Computed values

r²SCAN+rVV10 run on Ru(EtCp)2 adsorbed on bare monoclinic WO3(001), coverage 0.92 per nm², intact (remark: the gap nearly closes, so it's sensitive to the cell and method) finished: shortest nonbonded distance from adsorbate C to surface W = 3.15 Å, largest change in Ru-C bond length on adsorption = 0.032 Å
r²SCAN+rVV10 run on Ru(EtCp)2 adsorbed on W(110), with half a layer of O in threefold hollows (2×1), undissociated, 0.88 molecules/nm² finished: shortest nonbonded distance from adsorbate C to surface W = 3.13 Å, largest change in Ru-C bond length on adsorption = 0.018 Å, largest change in C-C bond length on adsorption = 0.017 Å